First-principles data

We ran GGA-PBE on a neutral Se antisite on the Ga site (Se_{Ga}) (next to 1 Ga and 3 Se) in a sheet of Ga₂TeSe (36-atom cell) (remark: doubtful) and found that its E_vac − E_F is 5.34 eV. We ran GGA-PBE on a (001) film of nickel germanide (NiGe) (about 12 Å thick, with Si for the outermost Ge) and found that its E_vac − E_F is 4.43 eV. We ran GGA-PBE on the (112̄0) face of 2H delafossite silver cobalt oxide (4.3 Å film) and found that its E_vac − E_F is 4.61 eV. When a sheet of WTiNaO₄ [P3m1] (2 layers) is calculated with HSE (remark: doubtful: this k-mesh is coarse for a metal), the E_vac − E_F is 7.01 eV. We ran GGA-PBEsol on a sheet of GeBiSbSe4 (remark: doubtful) and found that its E_vac − E_F is 5.59 eV. We ran optB88-vdW on the (001) surface of WMo2 [Fmmm] (20.0 Å film) and found that its E_vac − E_F is 4.80 eV. When a (010) film of NiIrSi₂ (about 12 Å thick (on the ordered crystal's own axes)) is calculated with RPBE, the E_vac − E_F is 4.54 eV. We ran HSE on the (110) face of half-Heusler SnAuSc [F4̄3m] (11.3 Å film) and found that its E_vac − E_F is 4.11 eV.